Simulation summary

DFT (r2SCAN) predicts that substitutional N on an O site near the amorphous SiO2/amorphous InGaZnO4 interface (in the amorphous InGaZnO4, 6.5 Å away from interface 1) (remark: one site in one model; a metastable level in HSE06; the glass itself may hold the carrier; includes a wider rearrangement of the stack; its depth differs with its charge; the same calculation in HSE06 missed its lab check) has a Fermi level above the amorphous InGaZnO4 VBM at which charge states +2 and +1 have equal formation energy of 1.47 eV and a Fermi level above the amorphous InGaZnO4 VBM at which charge states +1 and 0 have equal formation energy of 1.03 eV.